Computed values

Task: estimate the BEEF-vdW on rescaled rev-vdW-DF2 geometries result for a substitutional Ir impurity at a lattice site 1.5 Å beneath the (100) surface of W (remark: the same calculation in rev-vdW-DF2 missed its lab check on pure metals).
Answer: substitution energy (Ir taken from solid Ir, W returned to solid W) 0.39 eV and segregation energy (from the like site 4.6 Å deep, negative if this site is favored) -0.14 eV

Q: What does BEEF-vdW on rescaled rev-vdW-DF2 geometries give for the Si-terminated (021) surface of C49-TiSi2 containing one Mg-on-Ti point defect at a depth of 4.5 Å (lattice parameters a < c < b) (remark: the same calculation in rev-vdW-DF2 missed its lab check on pure metals; the real surface would probably be partly covered by its own adatoms)?
A: The substitution energy (Mg taken from solid Mg, Ti returned to solid Ti) is 2.92 eV.

Task: estimate the r2SCAN+rVV10 on rescaled rev-vdW-DF2 geometries result for Sb in place of one Ta atom 0.6 Å below the N-terminated ε-TaN(10-11) surface (Sb relaxes off the site) (remark: the same calculation in rev-vdW-DF2 missed its lab check on pure metals; metastable, as a structure with a displaced host atom lies lower).
Answer: substitution energy (Sb taken from gaseous SbH3 minus 3/2 H2, Ta returned to solid Ta) 0.33 eV

Task: estimate the RPBE on r2SCAN geometries result for Li_Ti in a-Ti35Al15N50 (mean value over the sites sampled) (remark: not checked against measurements; a learned potential made the glass).
Answer: substitution energy (against bulk Li and bulk Ti) 0.74 eV

Q: What does BEEF-vdW on rescaled rev-vdW-DF2 geometries give for Zr in place of one Si atom 2.6 Å below the Si-terminated MnP-type RhSi(011) surface (axes b < a < c) (remark: the same calculation in rev-vdW-DF2 missed its lab check on pure metals)?
A: The substitution energy (Zr taken from solid Zr, Si returned to solid Si) is 0.40 eV.

Task: estimate the r2SCAN+rVV10 on rescaled rev-vdW-DF2 geometries result for Sb substituting for one Ti atom 2.2 Å below the (100) surface of TiN (remark: the same calculation in rev-vdW-DF2 missed its lab check on pure metals; run without spin, though it may be magnetic).
Answer: substitution energy (Sb taken from gaseous SbH3 minus 3/2 H2, Ti returned to solid Ti) 7.47 eV and segregation energy (from the like site 4.2 Å deep, negative if this site is favored) 0.31 eV

Task: estimate the rev-vdW-DF2 result for stepped Mo(321) with one Mo atom at a depth of 4.0 Å replaced by Ir (remark: this method missed its lab check on pure metals).
Answer: substitution energy (Ir taken from solid Ir, Mo returned to solid Mo) 0.24 eV

Task: estimate the BEEF-vdW on rescaled rev-vdW-DF2 geometries result for a substitutional Mn impurity at a lattice site 2.3 Å beneath the (10-11) surface of Ru (remark: the same calculation in rev-vdW-DF2 missed its lab check on pure metals).
Answer: substitution energy (Mn taken from a free Mn atom, Ru returned to solid Ru) -3.42 eV and segregation energy (from the like site 4.4 Å deep, negative if this site is favored) -0.11 eV